Calculated properties

Crystal & Space group & System & Theory & Result \\
\hline
Ga2Al2As3Sb & R3m & neutral As vacancy (next to 4 Al), 32-atom cell & DFT (PBEsol) & average displacement of first-nearest-neighbor atoms away from the defect site -0.290 Å; largest displacement magnitude among host-lattice atoms 0.543 Å \\
SnPb2Se3(11-20) surface & P-3m1, no. 164 & 8.6 Å thick film & DFT (PBEsol) & γ_surf 0.34 J m-2 \\
C54 titanium disilicide(100) surface & Fddd, no. 70 & 3.6 Å thick film & DFT-LDA & γ_surf 2.29 J m-2 \\
ZnCuS4(001) surface & P2_1/c, no. 14 & 11.9 Å thick film & DFT (PBE) & mean nearest-neighbour distance 2.185 Å; film thickness (nucleus to nucleus) 10.26 Å; closest atom–atom distance 2.049 Å \\
PtCrSe4 & - & 2D sheet & DFT-LDA & maximum local spin moment 2.572 μB \\
HfTiO4 & Pmn21 & (100) surface, 5.8 Å film & DFT (PBEsol) & IP 7.64 eV \\
BiLiMg(110) surface & F-43m, no. 216 & 6.9 Å thick film & r2SCAN meta-GGA & IP 3.29 eV \\
Zn3Mg2O5(100) surface & C2/m, no. 12 & 6.8 Å thick film & DFT (PBE) & IP 5.20 eV \\